Simulation summary

Task: estimate the r2SCAN+rVV10 result for a free-standing (011) film of 8 cation layers cut from polar orthorhombic (Pca21) ZrO2 (polar axis c, with 1 × (O replaced by NH) on each face per 38 Å² cell) (remark: not checked against measurements; it may have no barrier to the lower form; only metastable).
Answer: change from the bulk in the spacing between cation layers 1 and 2 (counted from the polarization's positive face) -22.2 %, change from the bulk in the spacing between cation layers 2 and 3 (counted from the polarization's positive face) 12.8 %, change from the bulk in the spacing between cation layers 3 and 4 (counted from the polarization's positive face) -3.7 %, change from the bulk in the spacing between cation layers 4 and 5 (counted from the polarization's positive face) 13.0 %, change from the bulk in the spacing between cation layers 5 and 6 (counted from the polarization's positive face) -13.0 % and change from the bulk in the spacing between cation layers 6 and 7 (counted from the polarization's positive face) 8.6 %